{"formula": "hexagonal NbSi₂(10-11)", "observed": "NbSi2 (P6222): work function 4.2 eV", "xc": "DFT (r2SCAN)", "workfunction [eV]": 4.68}
{"formula": "Zr₃Ge(2 1 1)", "sg": "P4₂/n, No. 86", "xc": "r²SCAN+rVV10", "workfunction [eV]": 4.07}
{"formula": "GaCsP(2 0 -3)", "sg": "C2/m, No. 12", "xc": "r²SCAN+rVV10", "workfunction [eV]": 1.92}
{"formula": "Y3CBi", "sg": "Cmmm", "case": "(130) surface", "xc": "DFT (r2SCAN)", "workfunction [eV]": 2.76}
{"formula": "WC-type VN(11-20)", "observed": "VN (Fm-3m): work function 3.56 eV", "xc": "DFT (r2SCAN)", "workfunction [eV]": 4.18}
{"formula": "SnAlNb₆(1 1 1)", "sg": "Pm-3, No. 200", "xc": "DFT (r2SCAN)", "workfunction [eV]": 3.81}
{"formula": "NiDyGe₂(1 3 1)", "sg": "Cmcm, No. 63", "case": "spin-unpolarized", "xc": "DFT (r2SCAN)", "workfunction [eV]": 4.14}
{"formula": "SnZr₅Sb₃(10-11)", "sg": "P6₃/mcm, No. 193", "xc": "DFT (r2SCAN)", "workfunction [eV]": 3.79}
{"formula": "Pt₂Ge₃(3 1 0)", "sg": "Pnma, No. 62", "xc": "DFT (r2SCAN)", "workfunction [eV]": 4.73}
{"formula": "Hf₃Si(3 1 0)", "sg": "P4₂/n, No. 86", "xc": "DFT (r2SCAN)", "workfunction [eV]": 3.57}
{"formula": "Pd₃Sc₅(1 1 0)", "sg": "P4/mmm, No. 123", "xc": "DFT (r2SCAN)", "workfunction [eV]": 3.47}
{"formula": "AsTe(2 1 0)", "sg": "Fm-3m, No. 225", "xc": "DFT (r2SCAN)", "workfunction [eV]": 4.40}
{"formula": "Ti₂Si₃(1 0 1)", "sg": "Fmmm, No. 69", "xc": "DFT (r2SCAN)", "workfunction [eV]": 4.60}
{"formula": "PtLu(1 0 1)", "sg": "Pnma, No. 62", "xc": "DFT (r2SCAN)", "workfunction [eV]": 2.92}
{"formula": "RuMg₂Gd(0 4 1)", "sg": "Cmcm, No. 63", "xc": "DFT (r2SCAN)", "workfunction [eV]": 2.75}
{"formula": "BaAu2Bi2", "sg": "P21/m", "case": "(11-1) surface", "xc": "r²SCAN+rVV10", "workfunction [eV]": 3.68}
{"formula": "Mo2NiB2", "sg": "Immm", "case": "(010) surface, no spin", "xc": "DFT (r2SCAN)", "workfunction [eV]": 5.14}
{"formula": "A15 Nb₃Te(2 2 1)", "xc": "DFT (LDA)", "workfunction [eV]": 3.99}
{"formula": "Fe₃MnZr₂(20-25)", "sg": "R-3m, No. 166", "xc": "DFT (r2SCAN)", "workfunction [eV]": 3.58}
{"formula": "TiP-type ZrAs(10-10)", "xc": "DFT (r2SCAN)", "workfunction [eV]": 4.07}
{"formula": "AgTe₅(0 2 1)", "sg": "Cmcm, No. 63", "xc": "r²SCAN+rVV10", "workfunction [eV]": 4.71}
{"formula": "SrPd3P2", "sg": "C2/m", "case": "(20-1) surface", "xc": "RPBE", "workfunction [eV]": 3.66}
{"formula": "Zn₂Ca(10-11)", "sg": "P6₃/mmc, No. 194", "xc": "DFT (r2SCAN)", "workfunction [eV]": 2.69}
{"formula": "HgCuSe₂(1 0 3)", "sg": "I-42d, No. 122", "xc": "DFT (r2SCAN)", "workfunction [eV]": 5.42}
{"formula": "Zr4BN", "sg": "Imma", "case": "(110) surface", "xc": "DFT (r2SCAN)", "workfunction [eV]": 3.60}
{"formula": "TaPt3", "sg": "P63/mmc", "case": "(10-10) surface", "xc": "DFT (r2SCAN)", "workfunction [eV]": 5.17}
{"formula": "Au₄Zr(0 1 0)", "sg": "Pnma, No. 62", "xc": "DFT (r2SCAN)", "workfunction [eV]": 4.71}
{"formula": "BiSr₂O₄(1 3 0)", "sg": "Pbam, No. 55", "xc": "DFT (r2SCAN)", "workfunction [eV]": 4.52}
{"formula": "Pt₅Pr(20-21)", "sg": "P6/mmm, No. 191", "xc": "DFT (r2SCAN)", "workfunction [eV]": 4.39}
{"formula": "In₂PdLa(0 1 0)", "sg": "Cmcm, No. 63", "xc": "DFT (r2SCAN)", "workfunction [eV]": 3.02}
{"formula": "Cu₅PdLa₂(1 5 0)", "sg": "Cmcm, No. 63", "xc": "DFT (r2SCAN)", "workfunction [eV]": 3.27}
{"formula": "Ag₂Mg₁₀Y(1 1 0)", "sg": "Fmmm, No. 69", "xc": "DFT (r2SCAN)", "workfunction [eV]": 3.64}